Relaxed structures from a DFT study of Cr on Ge's site at the 30° Shockley partial in Ge (Fd-3m)

They can include metastable forms and reference structures, such as a clean host or a free molecule. Learned potentials proposed many of the starting structures, and made any amorphous part.

The defect in the perfect supercell (CrGe575, charge -1, net moment 3 μB), relaxed in r2SCAN:
576
Lattice="20.8635 -19.6703 0 20.8635 19.6703 0 0 0 16.0607" pbc="T T T"
Ge 20.865 -17.211 0.001
Ge 23.182 -16.391 -0.001
Ge 16.226 -13.937 0.001
Ge 23.181 -13.933 -0.002
Ge 18.543 -13.116 -0.001
Ge 11.59 -10.658 0.001
Ge 18.543 -10.657 -0.001
Ge 13.908 -9.836 0
Ge 13.908 -7.377 -0.001
Ge 9.274 -6.556 0.001
Ge 9.274 -4.097 0
Ge 37.102 -4.105 0.003
Ge 4.639 -3.277 0.002
Ge 11.591 -3.275 -0.001
Ge 4.639 -0.818 0.001
Ge 11.592 -0.816 -0.002
Ge 32.455 -0.834 0
Ge 39.414 -0.82 0.003
Ge 0.003 0.001 0.003
Ge 6.957 0.005 0
Ge 34.772 -0.009 0
Ge 20.863 2.459 0
Ge 27.818 2.454 -0.001
Ge 34.772 2.45 0.001
Ge 16.227 3.284 -0.001
Ge 23.182 3.279 0
Ge 30.136 3.274 0
Ge 37.089 3.274 0.001
Ge 16.226 5.742 0.001
Ge 23.181 5.737 0.002
Ge 30.136 5.733 0.001
Ge 18.545 6.561 0.003
Ge 25.5 6.556 0.001
Ge 32.454 6.553 0.001
Ge 18.545 9.02 0.005
Ge 25.5 9.015 0.003
Ge 20.865 9.837 0.006
Ge 27.819 9.835 0.002
Ge 13.932 9.878 0.015
Ge 14.032 12.341 0.007
Ge 20.872 12.296 0.008
Ge 27.821 12.294 0.002
Ge 23.188 13.114 0.005
Ge 23.185 15.573 0.004
Ge 18.549 16.393 0.007
Ge 16.318 13.108 0.068
Ge 19.703 -16.393 2.008
Ge 19.703 -13.935 2.007
Ge 26.663 -13.928 2.003
Ge 15.066 -13.116 2.008
Ge 22.02 -13.114 2.006
Ge 15.066 -10.657 2.007
Ge 22.02 -10.655 2.005
Ge 28.984 -10.646 1.997
Ge 10.431 -9.836 2.008
Ge 17.383 -9.836 2.006
Ge 24.338 -9.835 2.003
Ge 31.303 -9.823 1.992
Ge 10.432 -7.377 2.008
Ge 17.382 -7.377 2.006
Ge 24.332 -7.377 2.003
Ge 31.317 -7.365 1.964
Ge 12.748 -6.556 2.006
Ge 19.699 -6.557 2.004
Ge 26.649 -6.558 1.999
Ge 33.656 -6.571 1.995
Ge 5.798 -4.097 2.01
Ge 12.749 -4.097 2.006
Ge 19.703 -4.098 2.005
Ge 26.661 -4.1 2.001
Ge 33.614 -4.11 2
Ge 8.115 -3.276 2.008
Ge 15.067 -3.276 2.005
Ge 22.021 -3.279 2.003
Ge 28.983 -3.286 1.994
Ge 35.933 -3.287 2.007
Ge 1.164 -0.818 2.01
Ge 8.116 -0.817 2.007
Ge 15.067 -0.817 2.005
Ge 22.022 -0.82 2.005
Ge 28.978 -0.827 2.003
Ge 35.932 -0.828 2.009
Ge 3.48 0.003 2.009
Ge 10.433 0.005 2.006
Ge 17.386 0.003 2.006
Ge 24.341 -0.001 2.004
Ge 31.297 -0.007 2.005
Ge 38.249 -0.004 2.01
Ge 3.48 2.461 2.007
Ge 10.433 2.465 2.004
Ge 17.386 2.461 2.007
Ge 24.34 2.457 2.007
Ge 31.295 2.453 2.007
Ge 38.249 2.454 2.009
Ge 5.797 3.283 2.006
Ge 12.75 3.29 2.003
Ge 19.704 3.28 2.008
Ge 26.659 3.276 2.006
Ge 33.613 3.273 2.008
Ge 19.704 5.739 2.01
Ge 26.659 5.735 2.009
Ge 33.612 5.732 2.008
Ge 12.75 5.751 1.999
Ge 8.117 6.565 2.001
Ge 15.074 6.557 2.014
Ge 22.023 6.558 2.01
Ge 28.977 6.555 2.008
Ge 15.074 9.013 2.012
Ge 22.024 9.017 2.013
Ge 28.977 9.014 2.009
Ge 17.395 9.836 2.02
Ge 24.343 9.836 2.011
Ge 24.347 12.295 2.013
Ge 19.754 13.114 2.041
Ge 26.663 13.114 2.01
Ge 19.713 15.573 2.015
Ge 22.028 16.394 2.013
Ge 17.456 12.293 2.057
Ge 20.864 -17.213 4.016
Ge 23.182 -16.391 4.015
Ge 16.226 -13.937 4.016
Ge 23.183 -13.932 4.013
Ge 18.543 -13.115 4.015
Ge 25.501 -13.11 4.011
Ge 11.59 -10.657 4.016
Ge 18.542 -10.656 4.013
Ge 25.502 -10.652 4.009
Ge 13.907 -9.836 4.014
Ge 20.86 -9.835 4.012
Ge 27.821 -9.831 4.005
Ge 13.905 -7.377 4.013
Ge 20.857 -7.377 4.012
Ge 27.825 -7.372 3.998
Ge 9.275 -6.556 4.016
Ge 16.221 -6.556 4.011
Ge 23.174 -6.557 4.01
Ge 30.151 -6.559 3.981
Ge 9.274 -4.097 4.016
Ge 16.225 -4.097 4.013
Ge 23.18 -4.098 4.01
Ge 30.14 -4.1 4.005
Ge 37.091 -4.101 4.019
Ge 4.641 -3.276 4.019
Ge 11.591 -3.275 4.014
Ge 18.543 -3.277 4.011
Ge 25.5 -3.28 4.008
Ge 32.461 -3.286 4.008
Ge 4.64 -0.817 4.017
Ge 11.592 -0.816 4.013
Ge 18.544 -0.818 4.013
Ge 25.5 -0.821 4.011
Ge 32.455 -0.827 4.014
Ge 39.409 -0.823 4.018
Ge 0 -0.001 4.017
Ge 6.957 0.004 4.015
Ge 13.909 0.006 4.013
Ge 20.862 0.001 4.013
Ge 27.819 -0.004 4.01
Ge 34.773 -0.006 4.016
Ge 6.957 2.463 4.013
Ge 13.908 2.465 4.012
Ge 20.863 2.46 4.015
Ge 27.818 2.455 4.013
Ge 34.772 2.453 4.017
Ge 9.274 3.285 4.013
Ge 16.229 3.279 4.017
Ge 23.181 3.279 4.015
Ge 30.136 3.275 4.015
Ge 37.089 3.275 4.016
Ge 9.275 5.744 4.01
Ge 16.23 5.736 4.021
Ge 23.182 5.737 4.017
Ge 30.136 5.734 4.016
Ge 11.593 6.566 4.01
Ge 18.549 6.556 4.022
Ge 25.5 6.557 4.016
Ge 32.453 6.554 4.016
Ge 11.593 9.025 4.005
Ge 18.55 9.014 4.024
Ge 25.501 9.015 4.019
Ge 13.914 9.839 4.017
Ge 20.869 9.835 4.024
Ge 27.819 9.835 4.017
Ge 13.911 12.298 4.028
Ge 20.896 12.294 4.042
Ge 27.822 12.294 4.018
Ge 16.236 13.11 4.029
Ge 23.206 13.114 4.032
Ge 23.188 15.573 4.021
Ge 18.547 16.389 4.021
Ge 19.703 -16.394 6.023
Ge 19.703 -13.935 6.022
Ge 26.66 -13.93 6.019
Ge 15.066 -13.116 6.023
Ge 22.021 -13.114 6.02
Ge 15.065 -10.658 6.022
Ge 22.021 -10.655 6.019
Ge 28.979 -10.649 6.016
Ge 10.432 -9.836 6.024
Ge 17.382 -9.836 6.021
Ge 24.339 -9.834 6.016
Ge 10.433 -7.377 6.024
Ge 17.377 -7.377 6.018
Ge 24.339 -7.375 6.013
Ge 31.295 -7.371 6.004
Ge 12.749 -6.556 6.022
Ge 19.691 -6.556 6.014
Ge 26.66 -6.558 6.007
Ge 33.617 -6.558 6.032
Ge 5.8 -4.097 6.026
Ge 12.75 -4.097 6.022
Ge 19.701 -4.098 6.019
Ge 26.659 -4.099 6.015
Ge 33.611 -4.101 6.024
Ge 8.116 -3.276 6.024
Ge 15.067 -3.276 6.021
Ge 22.019 -3.277 6.017
Ge 28.98 -3.283 6.014
Ge 35.932 -3.285 6.029
Ge 1.16 -0.82 6.025
Ge 8.116 -0.817 6.023
Ge 15.067 -0.816 6.021
Ge 22.021 -0.819 6.019
Ge 28.977 -0.824 6.018
Ge 35.93 -0.826 6.026
Ge 3.478 0.001 6.024
Ge 10.433 0.005 6.022
Ge 17.386 0 6.022
Ge 24.34 0 6.018
Ge 31.296 -0.005 6.022
Ge 38.248 -0.005 6.026
Ge 3.478 2.46 6.022
Ge 10.433 2.463 6.021
Ge 17.387 2.459 6.025
Ge 24.34 2.458 6.021
Ge 31.294 2.454 6.022
Ge 38.248 2.454 6.024
Ge 5.796 3.281 6.021
Ge 12.751 3.285 6.021
Ge 19.705 3.278 6.025
Ge 26.659 3.277 6.021
Ge 33.613 3.274 6.024
Ge 12.749 5.744 6.02
Ge 19.706 5.736 6.029
Ge 26.659 5.736 6.023
Ge 33.612 5.732 6.024
Ge 8.115 6.562 6.018
Ge 15.069 6.561 6.026
Ge 22.025 6.556 6.027
Ge 28.977 6.555 6.024
Ge 15.067 9.019 6.028
Ge 22.026 9.014 6.03
Ge 28.978 9.014 6.025
Ge 10.435 9.84 6.015
Ge 17.387 9.837 6.03
Ge 24.345 9.835 6.028
Ge 17.387 12.296 6.041
Ge 24.358 12.293 6.036
Ge 19.708 13.112 6.035
Ge 26.671 13.114 6.03
Ge 19.705 15.571 6.03
Ge 22.024 16.391 6.028
Ge 20.862 -17.214 8.031
Ge 23.18 -16.392 8.03
Ge 16.225 -13.938 8.03
Ge 23.181 -13.934 8.028
Ge 18.542 -13.116 8.029
Ge 25.498 -13.112 8.027
Ge 11.591 -10.658 8.031
Ge 18.541 -10.657 8.027
Ge 25.498 -10.653 8.024
Ge 13.908 -9.836 8.03
Ge 20.858 -9.836 8.025
Ge 27.816 -9.833 8.024
Ge 13.907 -7.377 8.03
Ge 20.847 -7.377 8.018
Ge 27.812 -7.374 8.018
Ge 9.278 -6.556 8.033
Ge 16.224 -6.556 8.028
Ge 23.159 -6.557 8.01
Ge 30.135 -6.559 8.015
Ge 9.275 -4.097 8.031
Ge 16.226 -4.097 8.028
Ge 23.177 -4.098 8.023
Ge 30.135 -4.1 8.025
Ge 37.086 -4.101 8.042
Ge 4.638 -3.278 8.033
Ge 11.592 -3.276 8.03
Ge 18.544 -3.278 8.028
Ge 25.496 -3.278 8.022
Ge 32.456 -3.285 8.036
Ge 4.638 -0.819 8.031
Ge 11.592 -0.817 8.029
Ge 18.545 -0.819 8.03
Ge 25.498 -0.82 8.025
Ge 32.452 -0.827 8.031
Ge 39.407 -0.824 8.035
Ge 6.955 0.002 8.03
Ge 13.909 0.004 8.029
Ge 20.863 0 8.029
Ge 27.817 -0.001 8.025
Ge 34.771 -0.008 8.035
Ge 6.956 2.461 8.029
Ge 13.909 2.463 8.029
Ge 20.864 2.458 8.032
Ge 27.817 2.457 8.028
Ge 34.771 2.451 8.032
Ge 9.273 3.283 8.028
Ge 16.227 3.282 8.031
Ge 23.182 3.278 8.031
Ge 30.136 3.276 8.03
Ge 37.088 3.274 8.032
Ge 9.273 5.742 8.028
Ge 16.226 5.74 8.034
Ge 23.183 5.736 8.034
Ge 30.136 5.735 8.031
Ge 11.591 6.564 8.028
Ge 18.545 6.56 8.035
Ge 25.502 6.555 8.033
Ge 32.454 6.554 8.032
Ge 11.588 9.023 8.029
Ge 18.544 9.018 8.039
Ge 25.503 9.014 8.035
Ge 13.909 9.84 8.037
Ge 20.864 9.836 8.037
Ge 27.821 9.834 8.033
Ge 13.899 12.298 8.046
Ge 20.868 12.295 8.041
Ge 27.827 12.293 8.036
Ge 16.224 13.11 8.05
Ge 23.187 13.113 8.036
Ge 23.184 15.572 8.035
Ge 18.542 16.387 8.037
Ge 20.861 19.668 8.033
Ge 19.701 -16.396 10.039
Ge 19.701 -13.937 10.037
Ge 26.659 -13.932 10.035
Ge 15.066 -13.117 10.038
Ge 22.018 -13.116 10.035
Ge 15.066 -10.658 10.037
Ge 22.017 -10.658 10.033
Ge 28.976 -10.65 10.033
Ge 10.433 -9.836 10.04
Ge 17.384 -9.836 10.036
Ge 24.332 -9.836 10.03
Ge 31.294 -9.827 10.037
Ge 10.435 -7.377 10.04
Ge 17.383 -7.377 10.035
Ge 24.306 -7.378 10.014
Ge 31.285 -7.367 10.03
Ge 12.751 -6.556 10.039
Ge 19.7 -6.557 10.033
Ge 26.61 -6.557 10.002
Ge 5.798 -4.098 10.04
Ge 12.751 -4.097 10.037
Ge 19.703 -4.099 10.035
Ge 26.653 -4.099 10.028
Ge 33.603 -4.11 10.049
Ge 8.115 -3.277 10.038
Ge 15.068 -3.276 10.037
Ge 22.021 -3.279 10.033
Ge 28.974 -3.28 10.033
Ge 1.159 -0.821 10.04
Ge 8.115 -0.818 10.037
Ge 15.068 -0.817 10.037
Ge 22.023 -0.821 10.036
Ge 28.974 -0.822 10.031
Ge 35.928 -0.832 10.044
Ge 3.477 0 10.039
Ge 10.433 0.004 10.037
Ge 17.386 0.003 10.037
Ge 24.341 -0.001 10.035
Ge 31.294 -0.004 10.038
Ge 38.245 -0.007 10.043
Ge 3.477 2.458 10.037
Ge 10.432 2.462 10.036
Ge 17.386 2.461 10.039
Ge 24.341 2.457 10.038
Ge 31.294 2.454 10.037
Ge 38.247 2.452 10.04
Ge 5.795 3.28 10.036
Ge 12.75 3.285 10.037
Ge 19.705 3.28 10.039
Ge 26.66 3.276 10.038
Ge 33.613 3.272 10.04
Ge 12.748 5.744 10.038
Ge 19.704 5.739 10.042
Ge 26.66 5.735 10.04
Ge 33.613 5.731 10.039
Ge 8.112 6.562 10.035
Ge 15.067 6.563 10.041
Ge 22.023 6.558 10.041
Ge 28.978 6.554 10.04
Ge 15.062 9.022 10.049
Ge 22.023 9.016 10.043
Ge 28.979 9.013 10.04
Ge 17.382 9.84 10.046
Ge 24.342 9.835 10.041
Ge 24.346 12.294 10.043
Ge 19.706 13.112 10.047
Ge 26.663 13.114 10.041
Ge 19.704 15.571 10.046
Ge 22.022 16.39 10.042
Ge 33.618 -6.57 10.068
Ge 35.924 -3.291 10.053
Ge 17.385 12.298 10.06
Ge 20.862 -17.215 12.046
Ge 23.179 -16.394 12.045
Ge 16.225 -13.939 12.046
Ge 23.178 -13.936 12.043
Ge 18.542 -13.116 12.045
Ge 25.493 -13.116 12.041
Ge 11.591 -10.658 12.047
Ge 18.543 -10.657 12.044
Ge 25.492 -10.658 12.038
Ge 13.908 -9.837 12.046
Ge 20.86 -9.836 12.042
Ge 27.805 -9.835 12.037
Ge 13.909 -7.377 12.045
Ge 20.858 -7.377 12.041
Ge 27.745 -7.378 12
Ge 9.274 -6.556 12.047
Ge 16.225 -6.556 12.044
Ge 23.174 -6.558 12.038
Ge 30.036 -6.565 11.991
Ge 9.274 -4.097 12.046
Ge 16.227 -4.097 12.044
Ge 23.18 -4.099 12.04
Ge 30.133 -4.108 12.033
Ge 4.637 -3.278 12.047
Ge 11.591 -3.275 12.045
Ge 18.544 -3.278 12.043
Ge 25.498 -3.281 12.04
Ge 4.638 -0.819 12.046
Ge 11.592 -0.816 12.044
Ge 18.545 -0.819 12.044
Ge 25.5 -0.823 12.042
Ge 32.449 -0.836 12.043
Ge 39.408 -0.826 12.05
Ge 6.955 0.002 12.045
Ge 13.909 0.005 12.044
Ge 20.864 0 12.044
Ge 27.819 -0.004 12.043
Ge 34.771 2.447 12.048
Ge 6.955 2.46 12.044
Ge 13.909 2.465 12.045
Ge 20.863 2.459 12.046
Ge 27.818 2.454 12.045
Ge 9.273 3.283 12.043
Ge 16.227 3.284 12.046
Ge 23.182 3.278 12.046
Ge 30.137 3.274 12.046
Ge 37.088 3.272 12.047
Ge 9.273 5.741 12.043
Ge 16.226 5.743 12.05
Ge 23.182 5.737 12.048
Ge 30.136 5.733 12.047
Ge 11.589 6.57 12.043
Ge 18.545 6.562 12.049
Ge 25.5 6.556 12.047
Ge 32.454 6.553 12.047
Ge 25.501 9.015 12.049
Ge 27.819 9.835 12.048
Ge 27.821 12.294 12.048
Ge 23.186 13.114 12.05
Ge 23.184 15.572 12.049
Ge 20.861 19.667 12.048
Ge 37.087 -4.109 12.063
Ge 32.462 -3.297 12.072
Ge 34.769 -0.013 12.053
Ge 11.589 9.029 12.05
Ge 18.543 9.02 12.054
Ge 20.863 9.837 12.05
Ge 13.905 9.867 12.051
Ge 13.863 12.332 12.122
Ge 20.869 12.296 12.053
Ge 16.2 13.101 12.061
Ge 18.539 16.386 12.052
Ge 31.229 -7.344 13.939
Ge 26.652 -13.939 14.049
Ge 22.02 -10.655 14.05
Ge 28.967 -10.663 14.044
Ge 24.337 -9.835 14.048
Ge 31.265 -9.802 14.036
Ge 24.332 -7.376 14.048
Ge 19.7 -6.557 14.05
Ge 26.648 -6.56 14.043
Ge 33.624 -4.187 14.049
Ge 26.66 -4.101 14.046
Ge 22.021 -3.279 14.049
Ge 28.981 -3.287 14.046
Ge 28.978 -0.828 14.049
Ge 12.751 5.748 14.05
Ge 8.103 6.553 14.047
Ge 19.704 -16.392 14.054
Ge 19.704 -13.934 14.052
Ge 15.066 -13.117 14.054
Ge 22.021 -13.113 14.051
Ge 15.067 -10.658 14.053
Ge 10.432 -9.836 14.054
Ge 17.384 -9.836 14.052
Ge 10.433 -7.377 14.054
Ge 17.383 -7.377 14.051
Ge 12.75 -6.556 14.053
Ge 5.798 -4.097 14.055
Ge 12.75 -4.097 14.052
Ge 19.703 -4.098 14.05
Ge 8.115 -3.276 14.054
Ge 15.067 -3.276 14.051
Ge 35.911 -3.292 14.064
Ge 1.159 -0.822 14.055
Ge 8.115 -0.817 14.053
Ge 15.068 -0.817 14.051
Ge 22.023 -0.82 14.051
Ge 35.938 -0.832 14.058
Ge 3.476 -0.002 14.054
Ge 10.433 0.005 14.052
Ge 17.386 0.003 14.052
Ge 24.341 -0.002 14.05
Ge 31.297 -0.01 14.052
Ge 38.251 -0.002 14.057
Ge 31.295 2.45 14.054
Ge 3.475 2.455 14.052
Ge 10.433 2.465 14.051
Ge 17.386 2.461 14.053
Ge 24.341 2.457 14.053
Ge 38.251 2.456 14.055
Ge 5.791 3.276 14.051
Ge 12.75 3.289 14.051
Ge 19.704 3.281 14.053
Ge 26.659 3.276 14.053
Ge 33.612 3.272 14.055
Ge 19.703 5.74 14.056
Ge 26.659 5.735 14.054
Ge 33.613 5.731 14.054
Ge 15.068 6.572 14.055
Ge 22.022 6.558 14.056
Ge 28.977 6.555 14.054
Ge 15.06 9.03 14.059
Ge 22.023 9.017 14.057
Ge 28.978 9.014 14.055
Ge 17.383 9.844 14.06
Ge 24.342 9.836 14.056
Ge 17.39 12.303 14.067
Ge 24.346 12.294 14.057
Ge 19.708 13.111 14.059
Ge 26.662 13.114 14.055
Ge 19.706 15.57 14.059
Ge 22.022 16.39 14.057
Cr 33.548 -6.641 14.162
Ge 30.131 -6.573 16.007
Ge 32.47 -3.295 16.037
Ge 11.602 9.056 16.037
Ge 25.498 -13.112 16.057
Ge 25.498 -10.653 16.056
Ge 20.86 -9.836 16.058
Ge 27.815 -9.832 16.051
Ge 20.858 -7.377 16.058
Ge 27.809 -7.374 16.056
Ge 16.224 -6.556 16.059
Ge 23.174 -6.557 16.056
Ge 16.226 -4.097 16.059
Ge 23.181 -4.099 16.057
Ge 30.145 -4.112 16.05
Ge 18.544 -3.278 16.058
Ge 25.5 -3.281 16.054
Ge 18.545 -0.819 16.059
Ge 25.5 -0.823 16.057
Ge 13.909 0.006 16.059
Ge 20.863 0.001 16.059
Ge 27.82 -0.004 16.056
Ge 6.958 2.464 16.059
Ge 13.909 2.465 16.058
Ge 9.276 3.29 16.058
Ge 9.279 5.75 16.054
Ge 11.595 6.59 16.051
